Formula; Case; Method; Remark; Result
vacant O site in amorphous In–Ga–Zn oxide (In:Ga:Zn = 5:1:6); mean over sites; r2SCAN + transition-state theory; "a learned potential made the glass; not checked against measurements"; "log₁₀ Γv (Γv in s⁻¹), minimum-barrier vacancy hop, charge +2, T = 100 °C 6.2; log₁₀ Γv (Γv in s⁻¹), minimum-barrier vacancy hop, charge +2, T = 250 °C 8.1; log₁₀ Γv (Γv in s⁻¹), minimum-barrier vacancy hop, charge +2, T = 400 °C 9.2"
an O vacancy holding one H in amorphous In-Ga-Zn oxide (In:Ga:Zn = 1:2:1); mean over sites; HSE06 + transition-state theory with r2SCAN prefactors; "a learned potential made the glass; not checked against measurements; in r2SCAN it would probably ionise first at some sites"; "order of magnitude (log10) of the per-second rate of the lowest-barrier hop from H on metal to hydroxyl at 100 °C, charge +1 -2.9; order of magnitude (log10) of the per-second rate of the lowest-barrier hop from H on metal to hydroxyl at 250 °C, charge +1 1.7; order of magnitude (log10) of the per-second rate of the lowest-barrier hop from H on metal to hydroxyl at 400 °C, charge +1 4.3"
interstitial H in amorphous In-Ga-Zn oxide (In:Ga:Zn = 5:1:3); mean over sites; HSE06 (relaxed in HSE06) + transition-state theory with r2SCAN prefactors; "a learned potential made the glass; not checked against measurements; only 4 of 24 sites gave a value; in r2SCAN it would probably ionise first at some sites; a larger cell would probably lower r2SCAN's barrier at most sites"; "order of magnitude (log10) of the per-second rate of the lowest-barrier hop from H on metal to hydroxyl at 100 °C, charge -1 1.5; order of magnitude (log10) of the per-second rate of the lowest-barrier hop from H on metal to hydroxyl at 250 °C, charge -1 4.8; order of magnitude (log10) of the per-second rate of the lowest-barrier hop from H on metal to hydroxyl at 400 °C, charge -1 6.7"
single H atom trapped in an O vacancy in amorphous InGaZnO4, cooled at 3 K/ps; mean over sites; HSE06 (relaxed in HSE06) + transition-state theory with r2SCAN prefactors; "a learned potential made the glass; not checked against measurements; in r2SCAN it would probably ionise first at some sites"; "order of magnitude (log10) of the per-second rate of the lowest-barrier hop from H on metal to hydroxyl at 100 °C, charge +1 -3.5; order of magnitude (log10) of the per-second rate of the lowest-barrier hop from H on metal to hydroxyl at 250 °C, charge +1 1.4; order of magnitude (log10) of the per-second rate of the lowest-barrier hop from H on metal to hydroxyl at 400 °C, charge +1 4.1"
interstitial H in a non-crystalline In-Ga-Zn mixed oxide (In:Ga:Zn = 1:1:2 by moles of metal); mean over sites; DD-PBE0 + transition-state theory with r2SCAN prefactors; "a learned potential made the glass; not checked against measurements; only 11 of 32 sites gave a value; in r2SCAN it would probably ionise first at some sites; a larger cell would probably lower r2SCAN's barrier at most sites"; "order of magnitude (log10) of the per-second rate of the lowest-barrier hop from H on metal to hydroxyl at 100 °C, charge -1 -3.2; order of magnitude (log10) of the per-second rate of the lowest-barrier hop from H on metal to hydroxyl at 250 °C, charge -1 1.5; order of magnitude (log10) of the per-second rate of the lowest-barrier hop from H on metal to hydroxyl at 400 °C, charge -1 4.2"
V_O in amorphous In-Ga-O (In:Ga = 2:1 at. ratio); mean over sites; DD-PBE0 + transition-state theory with r2SCAN prefactors; "a learned potential made the glass; not checked against measurements"; "log₁₀ Γv (Γv in s⁻¹), minimum-barrier vacancy hop, charge +2, T = 100 °C 5.5; log₁₀ Γv (Γv in s⁻¹), minimum-barrier vacancy hop, charge +2, T = 250 °C 7.6; log₁₀ Γv (Γv in s⁻¹), minimum-barrier vacancy hop, charge +2, T = 400 °C 8.7"
intact H2 molecule in the interstitial space of amorphous In–Ga–Zn oxide (In/Ga/Zn = 2/1/3); mean over sites beside voids; r2SCAN + transition-state theory; "a learned potential made the glass; not checked against measurements"; "log10 of the hop frequency (s⁻¹) of H2 over its lowest migration barrier at 100 °C, q = 0 -1.8; log10 of the hop frequency (s⁻¹) of H2 over its lowest migration barrier at 250 °C, q = 0 2.2; log10 of the hop frequency (s⁻¹) of H2 over its lowest migration barrier at 400 °C, q = 0 4.5"
an O vacancy holding two H in amorphous In-Ga-Zn oxide (In:Ga:Zn = 4:2:3); mean over sites; HSE06 + transition-state theory with r2SCAN prefactors; "a learned potential made the glass; not checked against measurements; in r2SCAN it would probably ionise first at some sites; a larger cell would probably lower r2SCAN's barrier at most sites"; "log10 hop frequency per second over the lowest barrier taking two H bonded to metals to H2, charge 0, 100 °C -5.4; log10 hop frequency per second over the lowest barrier taking two H bonded to metals to H2, charge 0, 250 °C 0.0; log10 hop frequency per second over the lowest barrier taking two H bonded to metals to H2, charge 0, 400 °C 3.1"